compound & symmetry & case & functional & remark & result \\
\hline
Pb4S3Se & P-1 & neutral Se vacancy, 32-atom cell, from the pure elements & r²SCAN+rVV10 & doubtful & defect formation enthalpy ΔHf 2.47 eV \\
Ti5InBi2 & I4/mcm & - & DFT (PBEsol) & - & computed electronic band gap 0.00 eV \\
HfZnN₂(112̄0) surface & P3m1, #156 & 6.5 Å film & r2SCAN meta-GGA & - & CBM depth below vacuum 2.10 eV \\
AuHfN & Pmmn, #59 & - & HSE06 hybrid DFT & doubtful: it includes the strain energy of another functional's geometry & formation enthalpy -1.13 eV/atom \\
ZnB4O7 & Cmcm & Al substituting for B (site 1 of 2), 1 in 16 & HSE06 hybrid DFT & doubtful: it includes the strain energy of another functional's geometry & energy of substitution -1.04 eV \\
SnMg₃SrN₄ & Cm, #8 & - & DFT (PBEsol) & - & G_VRH 49.10 GPa; polycrystalline Young's modulus (Hill) 126.9 GPa; Poisson's ratio (Hill) 0.293; polycrystalline P-wave velocity 6.173 km s⁻¹; polycrystalline transverse sound velocity 3.342 km s⁻¹ \\
AlNiRuMg(1 1 0) surface & F4̄3m, #216 & 12.6 Å film & r2SCAN meta-GGA & - & mean nearest-neighbour distance 2.528 Å; distance between the top and bottom atomic planes of the slab 11.15 Å; min. internuclear distance 2.464 Å \\
ThCs₂Cl₆ & P3̄m1, #164 & neutral cesium vacancy (V_Cs), 27-atom cell & r2SCAN meta-GGA & - & average outward displacement of the defect's nearest neighbors 0.088 Å; maximum atomic displacement in the host lattice 0.138 Å \\
AlCoRuHf & F4̄3m, #216 & - & rev-vdW-DF2 & - & mean density of states in a window of roughly ±0.4 eV centred on EF 0.229 states/eV per atom \\
Ir₂HfMg(1 1 0) surface & P4/mmm, #123 & 9.1 Å film & DFT-LDA & - & E_vac − EF 4.38 eV \\
Cr₄BC & I422, #97 & - & TPSS & doubtful: it includes the strain energy of another functional's geometry & energy relative to the composition-weighted average of Cr₂B and Cr₂C in their I4/mcm forms -0.697 meV per atom \\
Re₂Mo₃S₇Te₃ & Cm, #8 & - & r²SCAN+D3(BJ) & - & mean interlayer d-spacing 6.510 Å \\
Yb5Si3 & P63/mcm & - & PET-OMat-S (machine-learned potential) & - & elastic stiffness constant C44 50.46 GPa; Poisson's ratio (Hill) 0.204; polycrystalline P-wave velocity 4.293 km s⁻¹; polycrystalline transverse sound velocity 2.618 km s⁻¹; Debye temperature (elastic) 302.4 K \\
Ni₂CoW & I4/mmm, #139 & copper at the nickel position (Cu_Ni), 1 in 18 & MACE-MPA-0 (machine-learned potential) & - & energy of substitution 0.67 eV \\
ThZr2O6 & C2/m & - & SevenNet-0 (machine-learned potential) & - & Debye temperature (elastic) 385.7 K \\
Pd₃S & Cmcm, #63 & molybdenum at the palladium position (Mo_Pd) (10-fold site), 1 in 24 & TM & - & mean density of states in a window of roughly ±0.4 eV centred on EF 0.574 states/eV per atom \\